Q: What does r²SCAN give for a Ga atom (bonded to 4 O; 3.98 Å from the defect) at an O vacancy (charge +2; the missing O was bonded to 4 In; nearest metals In at 2.2 Å, In at 2.6 Å, In at 2.7 Å, In at 3.1 Å and In at 3.6 Å) in amorphous mixed oxide of indium, gallium and zinc in the atomic proportions 3:1:1 (remark: such values missed their lab check; a learned potential made the glass)?
A: The ⁷¹Ga QCC (C_Q) is -23.2 MHz and the quadrupolar asymmetry is 0.84.

Task: estimate the r2SCAN on HSE06 geometries result for the germanium–selenium complex (Ge_Si–Se_Si) in silicon-I (charge +1, spin 1/2, about C3v symmetry, nucleus: Si with 4 Si at 2.35 to 2.36 Å, 5.78 Å from the atom with the most spin, mean of 3 alike) (remark: probably depends on the cell's size).
Answer: spin density integrated over the atom's Voronoi cell 0.008 electrons